First-principles data

When the (110) face of Mo5W4 (space group I4/mmm) (6.7 Å thick film) is calculated with r²SCAN, the γ_surf is 3.3 J/m2.
We ran HSE on Rh3Ru (space group Pm-3m) and found that its theoretical bandgap energy is 0.0 eV.
We ran MS-B86bl on Ru2WTa3 (space group P4/mmm) and found that its average DOS within approximately ±0.4 eV of the Fermi level is 0.743 states/eV per atom.
When Ta4CrMo5C4N6 (space group P3m1) (close pair) is calculated with OFR2 (remark: doubtful: it includes the strain energy of another functional's geometry), the pair interaction energy (negative = attractive) is -0.234 eV.
We ran DFT-LDA on a neutral Y-on-Tl antisite defect (YTl) (site 1 of 2) in Tl2YAcSe4 (space group P2/m) (32 atoms per supercell, pure elements as reference) and found that its energy of formation is -1.5 eV.
When a sheet of HfZr2Se3Te3 (space group Cm) (1 layer) is calculated with rVV10, the workfunction is 5.0 eV.
When the (11-20) surface of Ti4AlSnC2 (space group P-6m2) (6.2 Å film) is calculated with HSE12s, the average DOS within approximately ±0.2 eV of the Fermi level is 0.553 states/eV per atom.
When Zn3Rb6PTe5 (space group P-1) (near configuration) is calculated with SevenNet-l3i5 (machine-learned potential), the pair interaction energy (negative = attractive) is -0.790 eV.
We ran HISS+SOC on the (100) face of Al2Sc2La (space group P4/mbm) (12.8 Å thick film) (remark: doubtful: it includes the strain energy of another functional's geometry) and found that its γ_surf is 1.4 J/m2.
When the (10-10) face of In3IrCa3Ge2 (space group P-62m) (19.0 Å thick film) is calculated with SCAN+rVV10 (remark: doubtful: it includes the strain energy of another functional's geometry), the γ_surf is 1.1 J/m2.
We ran GW (G0W0@r2SCAN) on Bi2Te3SeCl8 (space group P1) and found that its theoretical bandgap energy is 2.6 eV.
When the (010) surface of Mg2AgInSe4 (space group Cm) (4.3 Å film) is calculated with r2SCAN+rVV10, the E_vac − E_CBM is 3.7 eV.
We ran GAM on a substitutional Ga impurity at the Ge site (GaGe) (next to 2 Ge, 7 Si, 3 Ti and 2 Zr) in Ti3ZrGe3Si5 (space group P2) (on 1 of 9 sublattice sites) and found that its average DOS within approximately ±0.4 eV of the Fermi level is 0.394 states/eV per atom.
We ran rMS-RPBEl on Sn2V5Ti (space group P-4m2) and found that its average DOS within approximately ±0.4 eV of the Fermi level is 1.333 states/eV per atom.
We ran PET-OMAD-S (machine-learned potential) on HgZn4Te5 (space group R3m) and found that its second-order elastic constant C44 is 17.06 GPa, its Hill-averaged Poisson ratio is 0.318, its polycrystalline longitudinal sound velocity is 3.397 km/s, its polycrystalline transverse sound velocity is 1.756 km/s and its Debye temperature from elastic constants is 189.9 K.
When the (010) face of CuLaO3 (space group Pbcm) (12.6 Å thick film) is calculated with GGA-PBEsol, the γ_surf is 1.0 J/m2.
We ran SOGGA11 on Ba substituting for Cs (site 1 of 2) in Cs3RhF6 (space group R-3) (1 in 9) (remark: doubtful) and found that its M_tot per cell is 1 Bohr magnetons and its highest spin moment of any atom is 0.394 Bohr magnetons.
When Pt6FeV2 (space group P-62m) is calculated with DFT-LDA (remark: not the ground state), the net spin moment is 0.3 Bohr magnetons per atom.
When I substituting for Se (site 1 of 2) in Hg2Zn2SeTe3 (space group Pm) (1 in 4) is calculated with GGA-PBEsol, the theoretical HOMO-LUMO gap is 0.000 eV.
When the (001) surface of SrTeO4 (space group C2/c) (6.2 Å film) is calculated with GGA-PBEsol, the γ_surf is 0.8 J/m2.
When the (11-20) surface of NbMoN2 (space group P63/mmc) (4.3 Å film) is calculated with GGA-PBEsol, the γ_surf is 3.0 J/m2.
We ran HSE on Ta2PtPd4 (space group C2/m) and found that its average DOS within approximately ±0.2 eV of the Fermi level is 0.342 states/eV per atom.
When the (100) surface of PrCoGe3 (space group I4mm) (6.4 Å film) is calculated with GGA-PBEsol, the γ_surf is 1.2 J/m2.
When the (100) face of Fe2TmSi2 (space group I4/mmm) (3.9 Å thick film) is calculated with r²SCAN (remark: doubtful), the workfunction is 4.2 eV.